Computed values

Formula & Space group & Case & Functional & Remark & Result \\
\hline
CuPtCo2O4 & P2/m & - & r2SCAN & - & density of electronic states g(E) within roughly 0.2 eV on either side of the Fermi level 0.269 states/eV per atom \\
Cs2ScCl5 & P4/mmm, No. 123 & - & r2SCAN & doubtful & hole effective mass (harmonic mean over directions) 1.842 m0 \\
CrS2 & I-42d, No. 122 & - & LDA & - & average volume per atom 18.7 Å³/atom \\
SrMnSn & P4/nmm, No. 129 & at 1.5 GPa & r2SCAN & - & volumetric strain -3.281 % \\
Zr4Co3NiSi4 & I-42m, No. 121 & +1.5% biaxial strain in the (001) plane & PBEsol & doubtful: the smearing may have much effect on the result & spin polarization near the Fermi level -15.78 %; maximum local spin moment 0.470 μB \\
CClN & I4mm, No. 107 & - & LDA & - & calculated lowest direct bandgap 5.159 eV \\
COSe & R3m & +4.5% biaxial strain in the (10-10) plane, other dimensions held & DD-r2SCANH & - & calculated energy band gap 7.72 eV \\
BeAg2GeTe3S & P1, No. 1 & on the lattice of BeAg2SnTe3S & r2SCAN & - & calculated lowest direct bandgap 0.730 eV \\
La2NiO4 & I4/mmm & - & rVV10 & - & magnetization M 0.18 Bohr magnetons per atom \\
AgZn4As3 & R-3m, No. 166 & - & PET-OMAD-S (machine-learned potential) & without LO-TO splitting & maximum zone-center phonon frequency (no LO-TO splitting) 214 cm^-1 \\
ZrTa3Ge2 & Fmm2, No. 42 & - & PBEsol & - & formation energy -0.45 eV/atom \\
MgHf2N & R3m & - & WC & doubtful: it includes the strain energy of another functional's geometry & energy relative to the R-3m phase 7.26 meV/atom \\
NbReSTe3 & P3m1, No. 156 & - & r2SCAN+SOC & - & density of electronic states g(E) within roughly 0.2 eV on either side of the Fermi level 0.863 states/eV per atom \\
Nb6CoPt & Pm-3, No. 200 & - & PBEsol+DMFT & - & largest lasting magnetic moment of any d shell in the paramagnetic regime 0.384 μB; maximum short-time (τ = 0) d-shell moment 1.737 μB; m*/m_band 1.253 \\
ordered Hg0.25Cd0.75S & R3m, No. 160 & on the lattice of HgZn3S4 & GAM & - & average electron effective mass 0.15 m0 \\
TiFe3Al2 & P4/mmm, No. 123 & -3.6% biaxial strain in the (001) plane, other dimensions held & PBEsol+SOC & - & magnetization M 0.19 Bohr magnetons per atom \\